Calculated properties

r2SCAN predicts that Sc6Ir5Ge (Immm) has a minimum Sc–Ir interatomic distance of 2.76 Å and a minimum Sc–Ge interatomic distance of 2.82 Å.
r2SCAN gives triclinic VRu₂Ir (#1) a minimum V–Ru interatomic distance of 2.58 Å and a minimum V–Ir interatomic distance of 2.60 Å.
r2SCAN predicts that orthorhombic Ag₃ZnAl₂ (#59) has a minimum Ag–Al interatomic distance of 2.73 Å and a minimum Ag–Zn interatomic distance of 2.76 Å.
r2SCAN+rVV10 gives orthorhombic KSr₂Cd₂Sb₃ (#62) a minimum Cd–Sb interatomic distance of 2.83 Å, a minimum Sr–Sb interatomic distance of 3.31 Å and a minimum K–Sb interatomic distance of 3.41 Å.
r2SCAN predicts that hexagonal La₂Pt₇Al₁₂ (#174) has a minimum Pt–Al interatomic distance of 2.49 Å, a minimum La–Pt interatomic distance of 3.22 Å and a minimum La–Al interatomic distance of 3.25 Å.
r2SCAN predicts that LiCr2Se4 (P2/m) has a minimum Cr–Se interatomic distance of 2.52 Å and a minimum Li–Se interatomic distance of 2.70 Å.
r2SCAN gives tetragonal Ba₂Pd₄Ga₃Si (#115) a minimum Pd–Ga interatomic distance of 2.54 Å, a minimum Pd–Si interatomic distance of 2.54 Å and a minimum Ba–Ga interatomic distance of 3.43 Å.
r2SCAN+rVV10 gives tetragonal Cs₂PdSe₈ (#142) a Se–Se nearest-neighbor distance of 2.35 Å, a minimum Pd–Se interatomic distance of 2.44 Å and a minimum Cs–Se interatomic distance of 3.61 Å.
r2SCAN+rVV10 gives monoclinic NaAsTe₂ (#5) a minimum As–Te interatomic distance of 2.61 Å and a minimum Na–Te interatomic distance of 3.06 Å.
r2SCAN+rVV10 predicts that tetragonal Ag₂HgSiTe₄ (#121) has a minimum Si–Te interatomic distance of 2.53 Å, a minimum Ag–Te interatomic distance of 2.75 Å and a minimum Hg–Te interatomic distance of 2.87 Å.
r2SCAN predicts that Li3CmAs2 (P-3m1) has a minimum Li–As interatomic distance of 2.56 Å, a Li–Li nearest-neighbor distance of 2.65 Å and a shortest Cm–As bond length of 3.02 Å.
r2SCAN predicts that cubic CrFeRuSi (#216) has a minimum Cr–Fe interatomic distance of 2.48 Å, a minimum Cr–Ru interatomic distance of 2.48 Å and a minimum Fe–Si interatomic distance of 2.48 Å.